Within r²SCAN+rVV10, Cu3BSe4 (space group I-42m) is found to have a calculated energy gap of 0.00 eV.